Computed values

1. monoclinic AlGa2Hf2 in C2/m: r²SCAN states at the Fermi level 0.40 per eV per atom
2. monoclinic Ir2Sr3Ge4 in C2/m: r²SCAN states at the Fermi level 0.51 per eV per atom